Calculated properties

Hf_Nb at the 180° (11-20) DW in R3c-LiNbO<sub>3</sub>, for the Y wall, with a charge--1 defect at (0, 0, 0) in rhombohedral coordinates of the non-polar parent and a wall defect density of 1 per 82 Å² by HSE06 on r2SCAN+rVV10 geometries (remark: not checked against measurements; uncorrected for its images' field, which can attract the wall) => defect-to-DW binding energy (positive means attraction) 0.094 eV, magnitude of the defect energy difference between the two domains 0.000 eV
aluminum replacing hafnium paired with a vacancy of oxygen at the 180-degree domain wall on (100) in polar orthorhombic (Pca21) Hf<sub>0.5</sub>Zr<sub>0.5</sub>O<sub>2</sub>, tetragonal mode changes sign, polar-layer registry maintained, [001] cation ordering in alternating layers, defect charge +1, coordinates (0, 0, 0) and (0.25, -0.25, -0.25) referred to the paraelectric parent cell, 3-fold coordinated oxygen position, one complex in 51 Å² of wall by PBEsol on r2SCAN+rVV10 geometries (remark: not checked against measurements; the defect partly reverses its neighbours; the defect changes its form as the wall passes; a layer can be half reversed, so the wall's places are only nominal; the wall slides freely from some places; the wall is held partway through a step, so it depends on the defects' spacing; uncorrected for its images' field, which can attract the wall) => defect-to-DW binding energy (positive means attraction) 1.086 eV
yttrium replacing hafnium paired with a vacancy of oxygen at the 180-degree domain wall on (100) in polar orthorhombic (Pca21) Hf<sub>0.5</sub>Zr<sub>0.5</sub>O<sub>2</sub>, tetragonal mode changes sign, polar-layer registry maintained, [001] cation ordering in alternating layers, defect charge +1, coordinates (0, 0, 0) and (0.25, -0.25, 0.25) referred to the paraelectric parent cell, 3-fold coordinated oxygen position, one complex in 51 Å² of wall by r2SCAN on r2SCAN+rVV10 geometries (remark: not checked against measurements; the wall slides freely from some places; uncorrected for its images' field, which can attract the wall) => defect-to-DW binding energy (positive means attraction) 1.319 eV
Sc in place of Al at the 180° domain wall on (10-10) in wurtzite AlN, the zigzag inversion boundary IDB*, at +2% biaxial strain across the polar axis, charge 0, one defect per 93 Å² of wall by LDA on r2SCAN+rVV10 geometries (remark: not checked against measurements) => defect-to-DW binding energy (positive means attraction) 0.142 eV, magnitude of the defect energy difference between the two domains 0.000 eV
N-on-O substitutional defect at a head-to-tail 90° domain wall parallel to (011) in polar o-phase (Pca21) Hf<sub>0.5</sub>Zr<sub>0.5</sub>O<sub>2</sub>, a twin that exchanges b and c, by the operation (a,c,b), cations ordered in planes that alternate along a, charge -1, defect at (0.25, 0.75, 0.75) of the non-polar parent's cell, 3-fold O site, one defect per 75 Å² of wall by LDA on r2SCAN+rVV10 geometries (remark: not checked against measurements; the periodic cell distorts the wall's potential step; the wall slides freely from some places; uncorrected for its images' field, which can attract the wall) => defect-to-DW binding energy (positive means attraction) 0.128 eV
hydrogen ion (proton) bound to O at the 180° ferroelectric domain wall on (010) in polar orthorhombic (Pca2₁) HfO<sub>2</sub>, opposite tetragonal distortion in the two domains, polar layers in registry, Pbca at the wall, q = +1, defect at (0.25, 0.75, 0.25) in the paraelectric parent cell, 3-fold O site, areal defect density 1/(53 Å²) by HSE06 on r2SCAN+rVV10 geometries (remark: not checked against measurements; uncorrected for its images' field, which can attract the wall) => defect-to-DW binding energy (positive means attraction) 0.014 eV, magnitude of the defect energy difference between the two domains 0.005 eV
vacancy of Pb paired with a vacancy of O at the head-to-tail 90° domain wall on (101) in tetragonal PbTiO3, charge 0, defect at (0, 0, 0) and (-0.5, -0.5, 0) of the non-polar parent's cell, one defect per 89 Å² of wall by PBEsol on r2SCAN+rVV10 geometries (remark: not checked against measurements) => defect-to-DW binding energy (positive means attraction) 0.254 eV, magnitude of the defect energy difference between the two domains 0.400 eV
Pb on the Hf sublattice at the 180° domain boundary on (010) in polar orthorhombic Hf<sub>0.5</sub>Zr<sub>0.5</sub>O<sub>2</sub> (Pca2_1, No. 29), tetragonal distortion in antiphase across a Pbca-like boundary, polar layers not offset, cation planes alternating along the c axis, net charge 0, defect at nonpolar parent coordinates (0, 0, 0), 53 Å² of boundary per defect by LDA on r2SCAN+rVV10 geometries (remark: not checked against measurements) => defect-to-DW binding energy (positive means attraction) 0.012 eV, magnitude of the defect energy difference between the two domains 0.001 eV